First-principles data

Crystal  System  Theory  Remark  Result
In₂O₃ in the amorphous phase  O atom (bonded to 3 In; 2.21 Å from the defect) at an O vacancy holding two H (charge +2; as one H on metal and a hydroxyl; the missing O was bonded to 3 In; nearest metals In at 2.2 Å, In at 2.3 Å, In at 2.4 Å, In at 3.2 Å and In at 3.2 Å)  r²SCAN  such values missed their lab check; a learned potential made the glass  ¹⁷O quadrupole coupling C_Q (eQV_zz/h) 5.18 MHz; asymmetry parameter of the nuclear quadrupole interaction 0.70
a-GaZnO (Ga:Zn = 1:1)  O atom (bonded to 4 Zn at 1.91 to 2.05 Å), defect-free, melt-quenched sample 7  LAK on r2SCAN geometries  such values missed their lab check; a learned potential made the glass  ¹⁷O quadrupole coupling C_Q (eQV_zz/h) 2.22 MHz
amorphous In-Ga oxide (In:Ga = 2:1)  O atom (bonded to 2 In and 2 Ga at 1.98 to 2.27 Å), defect-free, quenched sample 6  LAK on r2SCAN geometries  such values missed their lab check; a learned potential made the glass  ¹⁷O quadrupole coupling C_Q (eQV_zz/h) 1.74 MHz
amorphous In-Zn oxide (In:Zn = 1:1)  O atom (bonded to 3 In and 1 Zn; 3.28 Å from the defect) at interstitial H (charge -1; as a hydroxyl; nearest metals Zn at 2.5 Å, Zn at 2.7 Å, In at 2.8 Å, In at 2.8 Å and In at 3.0 Å)  r²SCAN  such values missed their lab check; a learned potential made the glass; it may ionize in a larger cell; metals trap two of the electrons, and in HSE06 such forms are almost never as stable as charge +1; the sign means little, as η is near 1  ¹⁷O quadrupole coupling C_Q (eQV_zz/h) -2.45 MHz; asymmetry parameter of the nuclear quadrupole interaction 0.92
a-InGaO (In:Ga = 1:5)  O atom (bonded to 1 In and 2 Ga; 3.97 Å from the defect) at an O vacancy (charge +2; the missing O was bonded to 3 Ga; nearest metals Ga at 2.2 Å, Ga at 2.3 Å, Ga at 2.3 Å, Ga at 3.4 Å and In at 3.4 Å)  HSE06 on r2SCAN geometries  such values missed their lab check; a learned potential made the glass  ¹⁷O quadrupole coupling C_Q (eQV_zz/h) 5.49 MHz
InGaZnO₄ in the amorphous phase  O atom (bonded to 2 Ga and 1 Zn; to 1 In, 2 Ga and 1 Zn without the defect; 3.20 Å from the defect) at interstitial H (charge +1; as a hydroxyl; nearest metals Ga at 2.6 Å, In at 2.7 Å, In at 2.7 Å, Ga at 3.0 Å and Zn at 3.4 Å)  HSE06 on r2SCAN geometries  such values missed their lab check; a learned potential made the glass; includes a lasting rearrangement of the glass  ¹⁷O quadrupole coupling C_Q (eQV_zz/h) 3.66 MHz
a-InZnO (In:Zn = 5:1)  O atom (bonded to 3 In; to 4 In without the defect; 2.29 Å from the defect) at an O vacancy (charge +2; the missing O was bonded to 4 In; nearest metals In at 2.4 Å, In at 2.4 Å, In at 2.6 Å, In at 2.7 Å and In at 3.6 Å)  HSE06 on r2SCAN geometries  such values missed their lab check; a learned potential made the glass  ¹⁷O quadrupole coupling C_Q (eQV_zz/h) 6.19 MHz
Ga₂O₃ in the amorphous phase  O atom (bonded to 3 Ga at 1.82 to 2.19 Å), defect-free, melt-quenched sample 6  r2SCAN with semicore states  such values missed their lab check; a learned potential made the glass; the sign means little, as η is near 1  ¹⁷O quadrupole coupling C_Q (eQV_zz/h) 4.74 MHz
a-InGaO (In:Ga = 1:1)  O atom (bonded to 4 In; 2.85 Å from the defect) at an O vacancy holding one H (charge -1; as H on metal; the missing O was bonded to 3 In and 1 Ga; nearest metals Ga at 1.9 Å, In at 2.4 Å, In at 2.6 Å, In at 2.7 Å and In at 3.1 Å)  LAK on r2SCAN geometries  such values missed their lab check; a learned potential made the glass; it may ionize in a larger cell; metals trap two of the electrons, and in HSE06 such forms are almost never as stable as charge +1; includes a lasting rearrangement of the glass  ¹⁷O quadrupole coupling C_Q (eQV_zz/h) -2.22 MHz
amorphous In-Ga-Zn-O (In:Ga:Zn = 2:3:1)  O atom (bonded to 2 In and 1 Ga; 3.65 Å from the defect) at an O vacancy (charge 0; the missing O was bonded to 1 In and 2 Ga; nearest metals In at 1.6 Å, Ga at 1.8 Å, Ga at 2.1 Å, In at 2.9 Å and In at 3.6 Å)  LAK on r2SCAN geometries  such values missed their lab check; a learned potential made the glass  ¹⁷O quadrupole coupling C_Q (eQV_zz/h) 3.69 MHz
amorphous In-Ga-Zn oxide (In:Ga:Zn = 1:4:1)  O atom (bonded to 1 Ga and 2 Zn; 3.02 Å from the defect) at an O vacancy (charge +2; the missing O was bonded to 1 In, 1 Ga and 1 Zn; nearest metals Ga at 2.4 Å, Zn at 2.6 Å, In at 2.6 Å, Ga at 2.8 Å and Ga at 2.9 Å)  r²SCAN  such values missed their lab check; a learned potential made the glass; the sign means little, as η is near 1  ¹⁷O quadrupole coupling C_Q (eQV_zz/h) -4.74 MHz; asymmetry parameter of the nuclear quadrupole interaction 0.99
amorphous In-Ga-Zn-O (In:Ga:Zn = 1:3:2)  O atom (bonded to 3 Ga; 3.36 Å from the defect) at an O vacancy (charge +2; the missing O was bonded to 2 Ga; nearest metals Ga at 1.6 Å, Ga at 2.7 Å, Zn at 2.8 Å, Ga at 3.1 Å and In at 3.5 Å)  HSE06 on r2SCAN geometries  such values missed their lab check; a learned potential made the glass; includes a lasting rearrangement of the glass  ¹⁷O quadrupole coupling C_Q (eQV_zz/h) 6.73 MHz